DFT results

We ran r2SCAN on Zn_Mn (next to 6 Fe and 6 Mn) in trigonal Mn2Fe5Co in P3m1 (12.5% Zn) and found that its average DOS within approximately ±0.4 eV of the Fermi level is 0.882 states/eV per atom, its spin polarization near EF is -67.49 %, its net magnetic moment of the simulation cell (spin only) is 88.43 Bohr magnetons and its largest local magnetic moment (spin contribution) is 3.597 Bohr magnetons.
When neutral Mg_i in tetragonal MgLa2Au3Ga4 in P-4m2 (30-atom cell) is calculated with PBEsol, the average DOS within approximately ±0.4 eV of the Fermi level is 0.434 states/eV per atom.
When a neutral Zr vacancy in HfZrVS6 in R3 (36-atom cell) is calculated with r2SCAN, the average DOS within approximately ±0.4 eV of the Fermi level is 0.158 states/eV per atom, the net magnetic moment of the simulation cell (spin only) is 0.000 Bohr magnetons and the largest local magnetic moment (spin contribution) is 0.000 Bohr magnetons.
When As_Sn in cubic Ti3Sn in Pm-3m (1 in 8) is calculated with LDA, the average DOS within approximately ±0.4 eV of the Fermi level is 1.478 states/eV per atom.
We ran OFR2 on neutral Zn_Pd (site 1 of 7) in orthorhombic Pd14ZnAs in Amm2 (32-atom cell) and found that its average DOS within approximately ±0.4 eV of the Fermi level is 1.042 states/eV per atom.
When neutral Vac_Ta (site 1 of 2) in tetragonal ZrTa3C4 in I4/mmm (40-atom cell) is calculated with HISS, the average DOS within approximately ±0.4 eV of the Fermi level is 0.189 states/eV per atom.
When a neutral Rh-on-Ga antisite (next to 4 Ga, 8 Rh and 2 Sc) in ScRh4Ga3 in Pmmm (32-atom cell) is calculated with HSE06, the average DOS within approximately ±0.4 eV of the Fermi level is 0.283 states/eV per atom.
We ran r2SCAN on neutral B_Co in orthorhombic La2Rh3Co2B4 in Fmmm (33-atom cell) and found that its average DOS within approximately ±0.4 eV of the Fermi level is 0.359 states/eV per atom.